tantalum nitride (TaN) [P63/mmc, No. 194], (10-10) face, 5.1 Å slab by DFT-LDA (remark: doubtful: it includes the strain energy of another functional's geometry) → surface energy γ 2.53 J m⁻²
half-Heusler TaFeSb [F-43m], (110) surface, 4.2 Å film by r²SCAN → surface energy γ 2.11 J m⁻²
ordered GeS0.5Te0.5 [Cm, No. 8], (010) face, 9.9 Å slab by PET-MAD-S 1.6 (machine-learned potential) → surface energy γ 0.36 J m⁻²
In2AlAs3 [P3m1, No. 156], (11-20) face, 8.5 Å slab by SevenNet-l3i5 (machine-learned potential) → surface energy γ 0.46 J m⁻²
HfSiO4 [I41/amd], (110) surface, 11.6 Å film by MACE-MPA-0 (machine-learned potential) → surface energy γ 1.22 J m⁻²
PtCuAl4 [I422, No. 97], (100) face, 9.2 Å slab by MS2 (remark: doubtful: it includes the strain energy of another functional's geometry) → surface energy γ 1.56 J m⁻²
ordered PtGe0.5Si0.5 [Pmma, No. 51], (100) face, 9.9 Å slab by PET-MAD-S 1.6 (machine-learned potential) → surface energy γ 0.59 J m⁻²
ordered InP0.6As0.4 [Cm, No. 8], (010) face, 8.6 Å slab by r²SCAN (remark: doubtful: it includes the strain energy of another functional's geometry) → surface energy γ 0.63 J m⁻²
PdPtS2 [P2/m], (100) surface, 15.3 Å film by GGA-PBE → surface energy γ 0.56 J m⁻²
In3P2As [P3m1, No. 156], (11-20) face, 8.4 Å slab by MACE-MPA-0 (machine-learned potential) → surface energy γ 0.51 J m⁻²
CoCuSi2 [Pmn21, No. 31], (100) face, 6.8 Å slab by DFT-LDA (remark: doubtful: it includes the strain energy of another functional's geometry) → surface energy γ 2.06 J m⁻²
TiVO4 [Cmmm, No. 65], (100) face, 6.4 Å slab by GGA-PBEsol → surface energy γ 0.34 J m⁻²